formula  space group  functional  remark  ΔH_f [eV atom⁻¹]  expt.
Ga3Al2Sb3As2  R3m  MACE-MPA-0 (machine-learned potential)  -  -0.24  -
MgGe3O7  C2  DFT-PBEsol  -  -1.94  -
Hf6V8Fe8Si7  Fm-3m  DFT-PBE  -  -0.40  -
LaBiAl2O6  P-3m1  DFT-PBE  -  -2.51  -
BiInCr2O6  R3  PBE+U  -  -2.03  -
ScGaAl2O6  R3  SevenNet-0 (machine-learned potential)  -  -2.85  -
MgZn2O3  C2221  DFT-PBE  -  -1.84  -
ordered InP0.8As0.2  R3m  AM05  -  -0.21  -
La2PbHfO6  P4/mmm  DFT-PBE  doubtful: it includes the strain energy of another functional's geometry  -2.32  -
Sr2TiPbO6  Fm-3m  DFT (r2SCAN)  -  -2.66  -
MgSnN2  P3m1  DFT-PBEsol  -  -0.33  -
Nd11Ni4In9  Cmmm  DFT-PBE  -  -0.49  -
PbSnI4  R-3m  rev-vdW-DF2  -  -0.88  -
NaLuVO4  I4mm  DFT-PBE  -  -2.60  -
CoInNi  P3m1  DFT-PBEsol  -  0.36  -
W4S4Se3Te  Pm  DFT (LDA)  doubtful: it includes the strain energy of another functional's geometry  -0.75  -
4H-stannic sulfide  -  PBE+D3(BJ)  -  -0.53  SnS2 (P-3m1): formation enthalpy -153.6 kJ/mol (298 K)
ScBiO3  Cm  DFT-PBEsol  doubtful: it includes the strain energy of another functional's geometry  -2.33  -
TiSiC2  R3m  r2SCAN+rVV10  doubtful: it includes the strain energy of another functional's geometry  -0.23  -
Ti3Mo3C4Si2  P3m1  DFT (r2SCAN)  doubtful: it includes the strain energy of another functional's geometry  -0.52  -
Ru2Cu  P4/mmm  SevenNet-l3i5 (machine-learned potential)  -  0.94  -
WMo3Ir2Pt2  Pmm2  RPBE  doubtful: it includes the strain energy of another functional's geometry  -0.29  -
Mg2HfNbO6  P4/mmm  DFT (r2SCAN)  -  -2.56  -
Fe3NiP4  Cm  r2SCAN+rVV10  doubtful: it includes the strain energy of another functional's geometry  -0.21  -